α-quartz SiO2 (P3221, No. 154), Cu atom occupying a Si lattice site, charge 0, spin 3/2, about C2 symmetry, nucleus: O with 1 Si at 1.63 Å and 1 Cu at 1.79 Å, 1.79 Å from the atom with the most spin, mean of 2 alike by HSE => p-orbital spin population in the atom's PAW sphere 0.362 electrons